When AsGa₂Sb (P2₁) is calculated with r²SCAN+SOC (remark: doubtful: it includes the strain energy of another functional's geometry), the formation enthalpy is 0.05 eV atom⁻¹.

We ran r2SCAN on Ag₈Rh (I4/mmm) and found that its formation enthalpy is 0.08 eV atom⁻¹.

When AuInBi (P63mc) is calculated with rev-vdW-DF2 (remark: doubtful: it includes the strain energy of another functional's geometry), the formation enthalpy is -0.03 eV atom⁻¹.

When a two-dimensional (2D) nanosheet of GaInSSe₂ (R3m) (1 layer) is calculated with PET-OMat-S+D3(BJ) (machine-learned potential), the formation enthalpy is -0.54 eV atom⁻¹.

When Zn5Pb3Si4 (P-43m) is calculated with WC, the formation enthalpy is 0.34 eV atom⁻¹.

We ran PET-OMAD-S (machine-learned potential) on GeSiSn₃ (Imm2) and found that its formation enthalpy is 0.08 eV atom⁻¹.

We ran r2SCAN on Al₅NiSc₃ (P-62m) and found that its formation enthalpy is -0.60 eV atom⁻¹.

We ran PBEsol on MgPPd₃ (P2₁/m) and found that its formation enthalpy is -0.61 eV atom⁻¹.

We ran PBEsol on Mg5Rh6Bi (Cmmm) and found that its formation enthalpy is -0.42 eV atom⁻¹.

When CuHf₃ (P4/mmm) is calculated with PET-OMat-S (machine-learned potential), the formation enthalpy is -0.10 eV atom⁻¹.

When Pt₅Sc₂Zn (Pbam) is calculated with MACE-MPA-0 (machine-learned potential), the formation enthalpy is -1.04 eV atom⁻¹.

When Ge₆S₃Se₂SnTe₂ (Imm2) is calculated with MS-B86bl (remark: doubtful: it includes the strain energy of another functional's geometry), the formation enthalpy is -0.08 eV atom⁻¹.

When HfIr₂W₂Zr (Imm2) is calculated with PBEsol, the formation enthalpy is -0.47 eV atom⁻¹.

When C₂Ta₂V (R-3m) is calculated with r2SCAN, the formation enthalpy is -0.67 eV atom⁻¹.

When Li₂H₈AsPC₂O₆ (P2₁) is calculated with MACE-MPA-0+D3(BJ) (machine-learned potential), the formation enthalpy is -1.25 eV atom⁻¹.

We ran r2SCAN on ZrCuGa (P-6m2) and found that its formation enthalpy is -0.52 eV atom⁻¹.

We ran SOGGA on Ba2NiCu (R3m) (remark: doubtful: it includes the strain energy of another functional's geometry) and found that its formation enthalpy is 0.04 eV atom⁻¹.

We ran HSE06 on MoNiSi (Pnma) (remark: doubtful: it includes the strain energy of another functional's geometry) and found that its formation enthalpy is -0.48 eV atom⁻¹.

When CeNi₉Si₂ (I4₁/amd) is calculated with PBEsol, the formation enthalpy is -0.51 eV atom⁻¹.

We ran PBEsol on Al₂AsGa₄N₃P₂ (R3) and found that its formation enthalpy is -0.39 eV atom⁻¹.

We ran r2SCAN on Fe4Pt5Ni4 (I4/m) and found that its formation enthalpy is -0.21 eV atom⁻¹.

We ran HSE06 on Si₂Sn₂Ti₆Zr (R3m) (remark: doubtful: it includes the strain energy of another functional's geometry) and found that its formation enthalpy is -0.51 eV atom⁻¹.

When Rh₂Sn₂Sr (P4/nmm) is calculated with optB88-vdW (remark: doubtful: it includes the strain energy of another functional's geometry), the formation enthalpy is -0.35 eV atom⁻¹.

When InGaNSb (Pmn21) is calculated with GAM (remark: doubtful: it includes the strain energy of another functional's geometry), the formation enthalpy is 0.28 eV atom⁻¹.

We ran vdW-DF on GaLaN₂ (P3₁21) (remark: doubtful: it includes the strain energy of another functional's geometry) and found that its formation enthalpy is -1.05 eV atom⁻¹.

When AgCNO (R-3) is calculated with BEEF-vdW, the formation enthalpy is 0.29 eV atom⁻¹.

When AlAsInP (Cm) is calculated with r2SCAN, the formation enthalpy is -0.52 eV atom⁻¹.

When CaGeMg (P4/nmm) is calculated with HSE06, the formation enthalpy is -0.58 eV atom⁻¹.

We ran HSE06 on V3FeN (Cmcm) and found that its formation enthalpy is -0.38 eV atom⁻¹.

We ran PBEsol on BaCoGe₂Rh (I-4m2) and found that its formation enthalpy is -0.56 eV atom⁻¹.

We ran vdW-DF3-opt2 on Ba₄Ca₂Sr₃ (C2/m) (remark: doubtful: it includes the strain energy of another functional's geometry) and found that its formation enthalpy is 0.03 eV atom⁻¹.

When Pt₂Th (I4/mmm) is calculated with PET-OMat-S (machine-learned potential), the formation enthalpy is -1.24 eV atom⁻¹.